| Compound | Space group | Case | Theory | Remark | Surface energy [J/m²] | measured |
|---|---|---|---|---|---|---|
| β-Si3N4 | P63/m | (0001) surface, 5.8 Å film | rev-vdW-DF2 | doubtful: it includes the strain energy of another functional's geometry | 2.89 | Si3N4 (phase not stated): mean surface energy 1.8 J/m² (powder, clean, not oxidised) |
| Sb2POCl | P4/nmm | (100) surface, 5.8 Å film | PBEsol | - | 0.44 | - |